Relaxed structures from a DFT study of the etch step (*N)2(*NH)Si(OH) + H2O(g) + H2O(g) → (*N)(*NH)Si(OH)2 + *NH + H2O(g) (H2O breaking the Si-N back bond (to *N), with a second H2O as the proton's relay) on β-Si3N4(0001) with 6.0 OH and 6.0 NH per nm²

They can include metastable forms, forms that only their symmetry keeps from distorting, and reference structures, such as a clean host or a free molecule. Many lattices were held, and may come from another functional. Learned potentials proposed many of the starting structures, and made any amorphous part.

A slab (40 H, 60 N, 11 O and 45 Si atoms), relaxed in r2SCAN+rVV10 with the first 60 atoms held:
156
Lattice="13.1581 0 0 -6.5791 11.3953 0 0 0 25" pbc="T T F"
H 10.907 0.976 6
H 6.859 1.361 6
H 1.971 1.461 6
H 4.328 4.775 6
H 0.28 5.159 6
H 8.55 5.26 6
H -2.251 8.573 6
H 6.859 8.958 6
H 1.971 9.058 6
H 4.546 1.866 6.36
H -0.657 2.727 6.36
H 9.269 3.005 6.359
H -2.033 5.664 6.36
H 5.922 6.525 6.36
H 2.689 6.803 6.359
H 4.546 9.463 6.36
H -0.657 10.323 6.36
H -3.89 10.602 6.359
N 8.772 0 7.197
Si 10.487 0.212 7.197
Si 7.731 1.379 7.197
Si 1.52 2.207 7.197
N -0.203 2.392 7.197
N 4.609 2.426 7.197
N 8.752 2.779 7.197
N 2.193 3.798 7.197
Si 3.908 4.011 7.197
Si 1.152 5.177 7.197
Si 8.099 6.006 7.197
N -1.97 6.225 7.197
N 6.376 6.191 7.197
N 2.173 6.577 7.197
N -4.386 7.597 7.197
Si -2.672 7.809 7.197
Si 7.731 8.975 7.197
Si 1.52 9.804 7.197
N -0.203 9.989 7.197
N 4.609 10.023 7.197
N -4.406 10.375 7.197
N 4.386 0 8.649
N 10.985 1.02 8.649
N 1.97 1.372 8.649
N 6.783 1.406 8.649
Si 5.059 1.591 8.649
Si -1.152 2.42 8.649
Si 9.251 3.586 8.649
N -2.193 3.799 8.649
N 4.406 4.818 8.649
N 0.203 5.205 8.649
N 8.549 5.171 8.649
Si -1.52 5.389 8.649
Si 5.427 6.218 8.649
Si 2.672 7.384 8.649
N 4.386 7.597 8.649
N -2.173 8.617 8.649
N 1.97 8.969 8.649
N 6.782 9.003 8.649
Si 5.059 9.188 8.649
Si -1.152 10.017 8.649
Si -3.908 11.183 8.649
Si 10.485 0.201 10.098
Si 7.74 1.39 10.095
Si 1.509 2.212 10.092
N -0.217 2.393 10.099
N 4.616 2.412 10.097
N 8.761 2.792 10.097
N 2.194 3.802 10.122
Si 3.915 3.999 10.098
Si 1.16 5.191 10.1
Si 8.084 6.007 10.099
N -1.965 6.204 10.102
N 6.358 6.2 10.1
N 2.189 6.588 10.098
N -4.386 7.597 10.122
Si -2.664 7.792 10.098
Si 7.739 8.988 10.099
Si 1.503 9.805 10.095
N -0.222 9.989 10.099
N 4.614 10.009 10.102
N -4.391 10.387 10.098
N 2.188 11.393 10.109
N 10.968 1.002 11.546
N 1.988 1.388 11.531
N 6.799 1.427 11.544
N 4.42 4.798 11.549
N 8.521 5.174 11.55
N 1.941 8.967 11.544
Si 5.082 1.587 11.558
Si -1.164 2.392 11.564
Si 9.243 3.6 11.563
N 0.219 5.225 11.554
Si -1.504 5.373 11.566
Si 5.415 6.212 11.564
Si 2.667 7.401 11.561
N -2.16 8.585 11.551
N 6.801 9.035 11.553
Si 5.079 9.199 11.572
Si -1.161 9.996 11.563
Si -3.902 11.202 11.555
N 10.963 3.79 11.654
N 4.387 7.607 11.669
N -2.184 11.392 11.659
N -0.133 2.376 12.917
Si 10.468 0.244 13.027
Si 7.732 1.354 13.008
Si 1.546 2.216 12.988
N 4.574 2.447 12.964
N 8.751 2.734 12.97
Si 3.9 4.024 13.015
Si 1.15 5.147 13.016
Si 8.116 6.018 13.015
N -2.012 6.23 12.976
N 6.413 6.226 12.97
N 2.184 6.52 12.96
Si -2.684 7.811 13.018
Si 7.738 8.966 13.017
Si 1.535 9.811 13.007
N -0.17 10.006 12.973
N 4.578 10.057 12.993
N -4.39 10.34 12.969
N -4.384 7.601 13.146
N 2.185 11.386 13.111
N 2.203 3.796 13.159
H 4.114 1.823 13.628
H 9.523 2.635 13.633
H -2.492 5.608 13.63
H 2.953 6.434 13.627
H 6.109 6.943 13.632
H 4.073 9.432 13.626
H -3.606 10.23 13.616
H -0.465 10.733 13.627
H -0.624 2.531 13.79
H 1.887 0.434 14.214
H 6.032 1.957 14.248
H 8.459 4.234 14.236
H -0.565 5.76 14.244
H 1.879 8.032 14.242
H -1.31 9.003 14.233
H 5.996 9.561 14.174
O 10.872 1.2 14.264
O 6.748 1.304 14.312
O 2.077 1.387 14.306
O 4.355 4.886 14.325
H 5.272 5.202 14.252
O 8.64 5.186 14.318
O -2.225 8.684 14.319
O 2.074 8.983 14.308
O 6.748 8.953 14.317
O 0.199 5.164 14.35
H 11.398 0.939 15.077
H 1.444 2.661 15.786
H 0.475 3.855 15.762
O 0.686 3.043 16.252
O 12.258 0.876 16.396
H -0.331 1.686 16.416
H 12.818 0.137 16.649

A slab (40 H, 60 N, 11 O and 45 Si atoms), relaxed in r2SCAN+rVV10 with the first 60 atoms held:
156
Lattice="13.1581 0 0 -6.5791 11.3953 0 0 0 25" pbc="T T F"
H 10.907 0.976 6
H 6.859 1.361 6
H 1.971 1.461 6
H 4.328 4.775 6
H 0.28 5.159 6
H 8.55 5.26 6
H -2.251 8.573 6
H 6.859 8.958 6
H 1.971 9.058 6
H 4.546 1.866 6.36
H -0.657 2.727 6.36
H 9.269 3.005 6.359
H -2.033 5.664 6.36
H 5.922 6.525 6.36
H 2.689 6.803 6.359
H 4.546 9.463 6.36
H -0.657 10.323 6.36
H -3.89 10.602 6.359
N 8.772 0 7.197
Si 10.487 0.212 7.197
Si 7.731 1.379 7.197
Si 1.52 2.207 7.197
N -0.203 2.392 7.197
N 4.609 2.426 7.197
N 8.752 2.779 7.197
N 2.193 3.798 7.197
Si 3.908 4.011 7.197
Si 1.152 5.177 7.197
Si 8.099 6.006 7.197
N -1.97 6.225 7.197
N 6.376 6.191 7.197
N 2.173 6.577 7.197
N -4.386 7.597 7.197
Si -2.672 7.809 7.197
Si 7.731 8.975 7.197
Si 1.52 9.804 7.197
N -0.203 9.989 7.197
N 4.609 10.023 7.197
N -4.406 10.375 7.197
N 4.386 0 8.649
N 10.985 1.02 8.649
N 1.97 1.372 8.649
N 6.783 1.406 8.649
Si 5.059 1.591 8.649
Si -1.152 2.42 8.649
Si 9.251 3.586 8.649
N -2.193 3.799 8.649
N 4.406 4.818 8.649
N 0.203 5.205 8.649
N 8.549 5.171 8.649
Si -1.52 5.389 8.649
Si 5.427 6.218 8.649
Si 2.672 7.384 8.649
N 4.386 7.597 8.649
N -2.173 8.617 8.649
N 1.97 8.969 8.649
N 6.782 9.003 8.649
Si 5.059 9.188 8.649
Si -1.152 10.017 8.649
Si -3.908 11.183 8.649
Si 10.485 0.202 10.098
Si 7.739 1.389 10.096
Si 1.512 2.215 10.095
N -0.215 2.39 10.099
N 4.613 2.411 10.096
N 8.762 2.791 10.097
N 2.193 3.806 10.117
Si 3.914 3.998 10.094
Si 1.162 5.195 10.097
Si 8.087 6.006 10.095
N -1.965 6.205 10.101
N 6.362 6.196 10.095
N 2.189 6.592 10.101
N -4.381 7.595 10.123
Si -2.66 7.794 10.101
Si 7.739 8.981 10.098
Si 1.501 9.806 10.098
N -0.225 9.993 10.101
N 4.621 10.012 10.101
N -4.401 10.389 10.102
N 2.187 11.393 10.108
N 10.957 1.015 11.54
N 1.994 1.399 11.542
N 6.796 1.435 11.545
N 4.422 4.799 11.541
N 0.219 5.235 11.549
N 8.526 5.168 11.545
N 1.941 8.974 11.547
Si 5.077 1.587 11.558
Si -1.164 2.392 11.561
Si 9.251 3.595 11.56
Si -1.502 5.378 11.564
Si 5.414 6.212 11.551
Si 2.668 7.412 11.563
N -2.158 8.588 11.554
N 6.797 8.983 11.553
Si 5.077 9.198 11.572
Si -1.163 10.002 11.569
Si -3.915 11.202 11.563
N 4.386 -0.001 11.663
N -2.19 3.793 11.657
N 4.389 7.604 11.665
N -0.134 2.387 12.92
N -4.45 10.342 12.941
Si 10.47 0.238 13.022
Si 7.729 1.36 13.011
Si 1.55 2.227 12.99
N 4.571 2.451 12.964
N 8.759 2.738 12.974
Si 3.899 4.031 13.006
Si 1.155 5.163 13.004
Si 8.12 6.007 13.004
N -2.002 6.235 12.977
N 6.415 6.214 12.958
N 2.177 6.54 12.965
Si -2.674 7.821 13.025
Si 7.745 8.951 12.993
Si 1.546 9.818 13.017
N -0.165 10.012 12.972
N 4.598 10.084 12.95
N 8.764 0.005 13.116
N 2.203 3.817 13.13
N -4.375 7.586 13.148
H 4.105 1.828 13.624
H 9.533 2.637 13.633
H -2.485 5.613 13.627
H 2.945 6.454 13.632
H 6.088 6.928 13.607
H -0.468 10.729 13.633
H 4.399 9.49 13.75
H -0.608 2.682 13.766
H -3.893 10.537 13.767
H 6.014 1.969 14.219
H 8.452 4.223 14.221
H 5.285 5.191 14.226
O 10.889 1.125 14.318
O 6.743 1.331 14.313
O 2.078 1.417 14.329
O 4.363 4.891 14.316
O 0.207 5.149 14.348
O 8.623 5.178 14.321
H -0.554 5.752 14.256
H 1.858 8.044 14.253
O -2.214 8.659 14.343
O 6.771 8.897 14.349
H -1.307 8.999 14.254
O 2.049 8.993 14.33
H 11.717 0.814 14.781
H 0.681 0.446 14.998
H 1.923 2.017 15.105
H 7.226 8.442 15.069
H 6.4 10.588 15.134
O 13.042 0.11 15.452
H 0.721 3.898 15.699
O 1.071 3.107 16.149
H 0.33 2.709 16.619

A slab (40 H, 60 N, 11 O and 45 Si atoms), relaxed in r2SCAN+rVV10 with the first 60 atoms held:
156
Lattice="13.1581 0 0 -6.5791 11.3953 0 0 0 25" pbc="T T F"
H 10.907 0.976 6
H 6.859 1.361 6
H 1.971 1.461 6
H 4.328 4.775 6
H 0.28 5.159 6
H 8.55 5.26 6
H -2.251 8.573 6
H 6.859 8.958 6
H 1.971 9.058 6
H 4.546 1.866 6.36
H -0.657 2.727 6.36
H 9.269 3.005 6.359
H -2.033 5.664 6.36
H 5.922 6.525 6.36
H 2.689 6.803 6.359
H 4.546 9.463 6.36
H -0.657 10.323 6.36
H -3.89 10.602 6.359
N 8.772 0 7.197
Si 10.487 0.212 7.197
Si 7.731 1.379 7.197
Si 1.52 2.207 7.197
N -0.203 2.392 7.197
N 4.609 2.426 7.197
N 8.752 2.779 7.197
N 2.193 3.798 7.197
Si 3.908 4.011 7.197
Si 1.152 5.177 7.197
Si 8.099 6.006 7.197
N -1.97 6.225 7.197
N 6.376 6.191 7.197
N 2.173 6.577 7.197
N -4.386 7.597 7.197
Si -2.672 7.809 7.197
Si 7.731 8.975 7.197
Si 1.52 9.804 7.197
N -0.203 9.989 7.197
N 4.609 10.023 7.197
N -4.406 10.375 7.197
N 4.386 0 8.649
N 10.985 1.02 8.649
N 1.97 1.372 8.649
N 6.783 1.406 8.649
Si 5.059 1.591 8.649
Si -1.152 2.42 8.649
Si 9.251 3.586 8.649
N -2.193 3.799 8.649
N 4.406 4.818 8.649
N 0.203 5.205 8.649
N 8.549 5.171 8.649
Si -1.52 5.389 8.649
Si 5.427 6.218 8.649
Si 2.672 7.384 8.649
N 4.386 7.597 8.649
N -2.173 8.617 8.649
N 1.97 8.969 8.649
N 6.782 9.003 8.649
Si 5.059 9.188 8.649
Si -1.152 10.017 8.649
Si -3.908 11.183 8.649
N 8.771 0 10.12
Si 10.492 0.198 10.097
Si 7.74 1.391 10.098
Si 1.51 2.212 10.1
N -0.217 2.396 10.099
N 4.615 2.412 10.097
N 8.767 2.79 10.098
N 2.194 3.804 10.119
Si 3.915 3.998 10.094
Si 1.16 5.192 10.097
Si 8.086 6.007 10.098
N -1.966 6.206 10.099
N 6.36 6.194 10.097
N 2.184 6.593 10.101
N -4.382 7.594 10.116
Si -2.664 7.796 10.102
Si 7.739 8.981 10.097
Si 1.5 9.808 10.097
N -0.224 9.994 10.101
N 4.615 10.006 10.099
N -4.399 10.387 10.1
N 10.995 0.995 11.547
N 6.799 1.434 11.549
N 4.424 4.795 11.544
N 0.217 5.232 11.549
N 8.515 5.168 11.549
N 6.793 8.978 11.539
N 4.381 0.001 11.649
N 1.967 1.392 11.551
Si 5.076 1.581 11.555
Si -1.161 2.403 11.562
Si 9.246 3.602 11.561
Si -1.507 5.388 11.565
Si 5.416 6.213 11.557
Si 2.66 7.411 11.562
N -2.164 8.589 11.555
N 1.938 8.978 11.551
Si 5.082 9.182 11.56
Si -1.173 10.003 11.567
Si -3.923 11.197 11.568
N -2.191 3.797 11.661
N 4.38 7.597 11.663
N -4.456 10.337 12.932
Si 10.472 0.221 13.013
Si 7.73 1.362 13.016
Si 1.546 2.208 13.015
N -0.158 2.422 12.963
N 4.562 2.436 12.966
N 8.764 2.733 12.969
Si 3.892 4.013 12.994
Si 1.155 5.163 13.003
Si 8.113 6.011 13.017
N -2.016 6.241 12.97
N 6.4 6.214 12.98
N 2.172 6.541 12.97
Si -2.694 7.83 13.031
Si 7.731 8.956 13.012
Si 1.531 9.822 13.017
N -0.17 10.025 12.968
N 4.57 10.042 12.962
N 8.773 0.005 13.145
N 2.198 3.812 13.134
N 8.766 7.588 13.14
H 4.066 1.812 13.607
H 9.543 2.628 13.622
H -0.48 3.127 13.625
H -2.494 5.62 13.626
H 2.941 6.461 13.635
H 6.129 6.979 13.604
H 4.12 9.42 13.635
H -0.489 10.724 13.641
H -4.12 10.714 13.813
H 5.303 5.258 14.102
H 5.992 1.953 14.19
H 8.456 4.213 14.209
O 10.927 1.092 14.317
O 6.742 1.342 14.315
O 2.084 1.376 14.307
H 11.858 1.366 14.268
O 4.412 4.881 14.293
O 0.186 5.108 14.33
O 8.625 5.166 14.317
H -0.561 5.731 14.257
H 1.85 8.046 14.255
O 6.751 8.896 14.319
H -1.302 8.972 14.269
O 2.055 8.994 14.323
H 6.056 9.572 14.28
O -2.21 8.641 14.352
H 1.867 1.897 15.139
H 0.851 3.71 15.866
H 4.012 4.539 16.032
O 1.351 2.982 16.262
H 2.162 3.42 16.609
O 3.607 4.335 16.895
H 4.322 4.053 17.472

A slab (38 H, 60 N, 10 O and 45 Si atoms), relaxed in r2SCAN+rVV10 with the first 60 atoms held:
153
Lattice="13.1581 0 0 -6.5791 11.3953 0 0 0 25" pbc="T T F"
H 10.907 0.976 6
H 6.859 1.361 6
H 1.971 1.461 6
H 4.328 4.775 6
H 0.28 5.159 6
H 8.55 5.26 6
H -2.251 8.573 6
H 6.859 8.958 6
H 1.971 9.058 6
H 4.546 1.866 6.36
H -0.657 2.727 6.36
H 9.269 3.005 6.359
H -2.033 5.664 6.36
H 5.922 6.525 6.36
H 2.689 6.803 6.359
H 4.546 9.463 6.36
H -0.657 10.323 6.36
H -3.89 10.602 6.359
N 8.772 0 7.197
Si 10.487 0.212 7.197
Si 7.731 1.379 7.197
Si 1.52 2.207 7.197
N -0.203 2.392 7.197
N 4.609 2.426 7.197
N 8.752 2.779 7.197
N 2.193 3.798 7.197
Si 3.908 4.011 7.197
Si 1.152 5.177 7.197
Si 8.099 6.006 7.197
N -1.97 6.225 7.197
N 6.376 6.191 7.197
N 2.173 6.577 7.197
N -4.386 7.597 7.197
Si -2.672 7.809 7.197
Si 7.731 8.975 7.197
Si 1.52 9.804 7.197
N -0.203 9.989 7.197
N 4.609 10.023 7.197
N -4.406 10.375 7.197
N 4.386 0 8.649
N 10.985 1.02 8.649
N 1.97 1.372 8.649
N 6.783 1.406 8.649
Si 5.059 1.591 8.649
Si -1.152 2.42 8.649
Si 9.251 3.586 8.649
N -2.193 3.799 8.649
N 4.406 4.818 8.649
N 0.203 5.205 8.649
N 8.549 5.171 8.649
Si -1.52 5.389 8.649
Si 5.427 6.218 8.649
Si 2.672 7.384 8.649
N 4.386 7.597 8.649
N -2.173 8.617 8.649
N 1.97 8.969 8.649
N 6.782 9.003 8.649
Si 5.059 9.188 8.649
Si -1.152 10.017 8.649
Si -3.908 11.183 8.649
N 8.774 0.014 10.132
Si 10.498 0.216 10.109
Si 7.731 1.401 10.101
Si 1.512 2.211 10.097
N -0.218 2.414 10.119
N 4.599 2.413 10.091
N 8.77 2.79 10.1
N 2.184 3.807 10.135
Si 3.901 4.001 10.102
Si 1.155 5.196 10.106
Si 8.077 5.99 10.102
N -1.972 6.203 10.096
N 6.349 6.169 10.106
N 2.184 6.597 10.098
N 8.768 7.572 10.12
Si -2.673 7.792 10.095
Si 7.746 8.964 10.087
Si 1.506 9.818 10.092
N -0.217 9.991 10.097
N 4.616 10.019 10.098
N -4.348 10.319 10.068
N 1.96 1.288 11.449
N 6.775 1.454 11.546
Si 2.681 7.432 11.539
N -2.167 8.584 11.548
N 1.946 8.99 11.542
N 6.8 8.999 11.532
Si 5.092 9.185 11.549
Si -3.891 11.148 11.528
N 11 1.013 11.583
Si 5.042 1.591 11.558
Si -1.115 2.418 11.611
Si 9.256 3.598 11.562
N 4.367 4.795 11.569
N 8.52 5.16 11.552
N 0.212 5.267 11.564
Si -1.516 5.39 11.563
Si 5.398 6.19 11.566
N 4.396 7.604 11.64
Si -1.167 9.992 11.557
N -2.181 11.384 11.637
N -2.181 3.794 11.67
H 1.199 1.286 12.129
N -4.441 10.326 12.911
Si 10.432 0.199 12.995
Si 7.699 1.37 13.008
N 4.474 2.426 12.957
N 8.755 2.725 12.965
Si 3.819 4.013 13.039
Si 1.126 5.297 13.037
Si 8.104 6.008 13.013
N -2.05 6.243 12.964
N 6.4 6.203 12.968
N 2.217 6.6 12.957
Si -2.714 7.836 13.022
Si 7.726 8.959 13.007
Si 1.515 9.808 13.012
N -0.182 9.998 12.97
N 4.55 10.033 12.959
N 8.737 0.001 13.145
N -0.159 2.305 13.055
N 8.752 7.589 13.144
N 2.11 3.917 13.315
H 3.889 1.796 13.513
H 9.528 2.642 13.624
H -2.54 5.617 13.606
H 3.001 6.461 13.595
H 6.097 6.918 13.632
H 4.085 9.393 13.605
H -0.498 10.707 13.633
H -0.833 1.946 13.745
H -3.989 10.63 13.765
Si 1.191 2.686 14.066
H -0.684 5.933 14.085
H 5.917 1.923 14.155
H 8.429 4.221 14.222
H 5.295 5.153 14.198
H 6.027 9.585 14.222
O 10.912 1.072 14.319
O 6.7 1.351 14.298
O 4.371 4.871 14.32
O 8.623 5.169 14.317
O 0.133 5.439 14.328
H 1.901 8.048 14.25
O -2.229 8.653 14.343
O 6.74 8.93 14.311
H -1.314 8.966 14.261
O 2.058 9.006 14.328
O 2.176 1.407 14.429
H 10.518 0.818 15.16
H 2.149 1.222 15.375
O 0.606 3.035 15.551
H 0.216 3.92 15.59

A slab (38 H, 60 N, 10 O and 45 Si atoms), relaxed in r2SCAN+rVV10 with the first 60 atoms held:
153
Lattice="13.1581 0 0 -6.5791 11.3953 0 0 0 25" pbc="T T F"
H 10.907 0.976 6
H 6.859 1.361 6
H 1.971 1.461 6
H 4.328 4.775 6
H 0.28 5.159 6
H 8.55 5.26 6
H -2.251 8.573 6
H 6.859 8.958 6
H 1.971 9.058 6
H 4.546 1.866 6.36
H -0.657 2.727 6.36
H 9.269 3.005 6.359
H -2.033 5.664 6.36
H 5.922 6.525 6.36
H 2.689 6.803 6.359
H 4.546 9.463 6.36
H -0.657 10.323 6.36
H -3.89 10.602 6.359
N 8.772 0 7.197
Si 10.487 0.212 7.197
Si 7.731 1.379 7.197
Si 1.52 2.207 7.197
N -0.203 2.392 7.197
N 4.609 2.426 7.197
N 8.752 2.779 7.197
N 2.193 3.798 7.197
Si 3.908 4.011 7.197
Si 1.152 5.177 7.197
Si 8.099 6.006 7.197
N -1.97 6.225 7.197
N 6.376 6.191 7.197
N 2.173 6.577 7.197
N -4.386 7.597 7.197
Si -2.672 7.809 7.197
Si 7.731 8.975 7.197
Si 1.52 9.804 7.197
N -0.203 9.989 7.197
N 4.609 10.023 7.197
N -4.406 10.375 7.197
N 4.386 0 8.649
N 10.985 1.02 8.649
N 1.97 1.372 8.649
N 6.783 1.406 8.649
Si 5.059 1.591 8.649
Si -1.152 2.42 8.649
Si 9.251 3.586 8.649
N -2.193 3.799 8.649
N 4.406 4.818 8.649
N 0.203 5.205 8.649
N 8.549 5.171 8.649
Si -1.52 5.389 8.649
Si 5.427 6.218 8.649
Si 2.672 7.384 8.649
N 4.386 7.597 8.649
N -2.173 8.617 8.649
N 1.97 8.969 8.649
N 6.782 9.003 8.649
Si 5.059 9.188 8.649
Si -1.152 10.017 8.649
Si -3.908 11.183 8.649
N 8.772 0.015 10.131
Si 10.496 0.218 10.11
Si 7.729 1.402 10.102
Si 1.506 2.21 10.092
N -0.221 2.416 10.118
N 4.598 2.41 10.092
N 8.766 2.793 10.101
N 2.184 3.803 10.139
Si 3.902 3.999 10.105
Si 1.156 5.195 10.109
Si 8.076 5.99 10.102
N -1.97 6.203 10.098
N 6.348 6.173 10.106
N 2.186 6.595 10.097
N 8.765 7.573 10.122
Si -2.674 7.791 10.092
Si 7.747 8.967 10.088
Si 1.508 9.818 10.091
N -0.215 9.99 10.095
N 4.616 10.021 10.098
N -4.337 10.313 10.066
N 1.941 1.264 11.429
N 6.772 1.453 11.547
Si 2.685 7.43 11.538
N -2.168 8.585 11.545
N 1.947 8.988 11.54
N 6.807 9.042 11.541
Si -3.884 11.145 11.522
N 10.995 1.015 11.581
Si 5.039 1.593 11.564
Si -1.116 2.418 11.613
Si 9.254 3.6 11.564
N 4.366 4.794 11.573
N 8.522 5.166 11.554
N 0.216 5.265 11.569
Si -1.51 5.385 11.563
Si 5.396 6.189 11.567
N 4.402 7.609 11.637
Si 5.09 9.193 11.553
Si -1.16 9.99 11.554
N -2.179 11.379 11.642
N -2.183 3.794 11.668
H 1.211 1.334 12.137
Si 10.428 0.205 12.996
Si 7.697 1.37 13.01
N 4.463 2.421 12.96
N 8.75 2.728 12.966
Si 3.814 4.01 13.047
Si 1.133 5.292 13.048
Si 8.105 6.02 13.01
N -2.047 6.237 12.965
N 6.404 6.216 12.963
N 2.228 6.594 12.953
Si -2.705 7.823 13.012
Si 7.726 8.97 13.015
Si 1.518 9.806 13.01
N -0.181 9.995 12.97
N 4.548 10.037 12.965
N -4.406 10.349 12.964
N 8.734 0 13.138
N -0.164 2.304 13.051
N 8.758 7.604 13.138
N 2.11 3.912 13.339
H 3.866 1.798 13.517
H 9.517 2.65 13.633
H -2.533 5.612 13.612
H 3.01 6.46 13.595
H 6.092 6.917 13.637
H 4.075 9.396 13.605
H -3.647 10.269 13.644
H -0.487 10.716 13.627
H -0.846 1.96 13.742
H 1.882 0.508 14.024
Si 1.187 2.665 14.089
H -0.675 5.959 14.085
H 5.914 1.904 14.182
H 8.424 4.245 14.246
H 5.306 5.138 14.207
H 6.012 9.578 14.223
O 10.903 1.085 14.314
O 6.702 1.337 14.301
O 4.378 4.872 14.32
O 8.63 5.192 14.318
O 0.14 5.469 14.332
H 1.905 8.046 14.255
O -2.242 8.679 14.32
O 6.734 8.932 14.309
H -1.323 8.988 14.25
O 2.063 9.005 14.325
O 2.132 1.373 14.398
H 10.571 0.804 15.172
O 0.59 3.064 15.548
H 0.234 3.963 15.567

A slab (38 H, 60 N, 10 O and 45 Si atoms), relaxed in r2SCAN+rVV10 with the first 60 atoms held:
153
Lattice="13.1581 0 0 -6.5791 11.3953 0 0 0 25" pbc="T T F"
H 10.907 0.976 6
H 6.859 1.361 6
H 1.971 1.461 6
H 4.328 4.775 6
H 0.28 5.159 6
H 8.55 5.26 6
H -2.251 8.573 6
H 6.859 8.958 6
H 1.971 9.058 6
H 4.546 1.866 6.36
H -0.657 2.727 6.36
H 9.269 3.005 6.359
H -2.033 5.664 6.36
H 5.922 6.525 6.36
H 2.689 6.803 6.359
H 4.546 9.463 6.36
H -0.657 10.323 6.36
H -3.89 10.602 6.359
N 8.772 0 7.197
Si 10.487 0.212 7.197
Si 7.731 1.379 7.197
Si 1.52 2.207 7.197
N -0.203 2.392 7.197
N 4.609 2.426 7.197
N 8.752 2.779 7.197
N 2.193 3.798 7.197
Si 3.908 4.011 7.197
Si 1.152 5.177 7.197
Si 8.099 6.006 7.197
N -1.97 6.225 7.197
N 6.376 6.191 7.197
N 2.173 6.577 7.197
N -4.386 7.597 7.197
Si -2.672 7.809 7.197
Si 7.731 8.975 7.197
Si 1.52 9.804 7.197
N -0.203 9.989 7.197
N 4.609 10.023 7.197
N -4.406 10.375 7.197
N 4.386 0 8.649
N 10.985 1.02 8.649
N 1.97 1.372 8.649
N 6.783 1.406 8.649
Si 5.059 1.591 8.649
Si -1.152 2.42 8.649
Si 9.251 3.586 8.649
N -2.193 3.799 8.649
N 4.406 4.818 8.649
N 0.203 5.205 8.649
N 8.549 5.171 8.649
Si -1.52 5.389 8.649
Si 5.427 6.218 8.649
Si 2.672 7.384 8.649
N 4.386 7.597 8.649
N -2.173 8.617 8.649
N 1.97 8.969 8.649
N 6.782 9.003 8.649
Si 5.059 9.188 8.649
Si -1.152 10.017 8.649
Si -3.908 11.183 8.649
N 8.777 0.013 10.11
Si 10.498 0.21 10.103
Si 7.74 1.397 10.094
N -0.231 2.405 10.099
N 4.6 2.408 10.093
N 8.766 2.794 10.097
Si 3.907 3.998 10.109
Si 1.16 5.182 10.111
Si 8.085 6.003 10.096
N -1.963 6.208 10.098
N 6.363 6.203 10.091
N 2.194 6.583 10.094
N 8.775 7.588 10.129
Si -2.661 7.794 10.096
Si 7.742 8.972 10.086
Si 1.509 9.823 10.085
N -0.215 9.999 10.091
N 4.619 10.016 10.096
N -4.356 10.338 10.071
Si 1.485 2.18 10.153
N 2.188 3.774 10.183
N 6.795 1.447 11.538
N 4.424 4.814 11.549
N 8.515 5.17 11.545
Si 5.418 6.224 11.548
Si 2.664 7.433 11.54
N -2.146 8.584 11.547
N 1.944 8.998 11.53
N 6.803 9.035 11.541
Si -3.874 11.125 11.531
N 4.401 0 11.633
N 11.006 1.004 11.56
N 1.821 1.214 11.591
Si 5.076 1.595 11.552
Si -1.175 2.443 11.56
Si 9.241 3.608 11.558
N -2.205 3.82 11.649
N 0.231 5.269 11.563
Si -1.49 5.396 11.563
N 4.388 7.611 11.64
Si 5.076 9.196 11.557
Si -1.153 9.999 11.552
N 4.552 2.444 12.945
N -0.109 2.579 12.883
N 6.435 6.258 12.931
N -4.322 10.252 12.933
Si 10.459 0.226 13.022
Si 7.721 1.372 13.007
N 8.76 2.74 12.968
Si 3.977 4.061 13.046
Si 1.154 5.241 13.045
Si 8.122 6.007 13.011
N -2.009 6.238 12.973
N 2.158 6.637 12.964
Si -2.67 7.817 13.019
Si 7.756 8.919 12.985
Si 1.528 9.83 13
N -0.175 10.019 12.966
N 4.528 10.017 12.975
N 8.756 0.013 13.107
Si 1.088 1.406 13.15
N -4.364 7.575 13.157
N 2.303 4.03 13.34
H 3.958 1.854 13.531
H 9.538 2.633 13.622
H -2.489 5.613 13.624
H 2.947 6.502 13.597
H 6.085 6.889 13.65
H 3.97 9.397 13.567
H -3.575 10.201 13.624
H -0.472 10.75 13.616
H -0.499 3.065 13.683
O 0.135 0.297 13.927
H 5.904 9.425 14.055
H 5.945 1.92 14.152
H 2.105 3.493 14.177
H 8.447 4.205 14.207
H -0.594 5.803 14.236
H 1.885 8.06 14.211
H -1.29 9.002 14.232
O 10.836 1.109 14.341
O 6.718 1.336 14.293
O 2.256 1.584 14.331
H 5.53 5.047 14.28
O 0.172 5.215 14.349
O 8.606 5.161 14.318
O -2.204 8.679 14.325
O 2.056 9.016 14.312
O 6.753 8.978 14.284
H -6.054 10.884 14.283
O 4.588 4.837 14.351
H 11.787 1.012 14.526
H 2.059 1.057 15.111
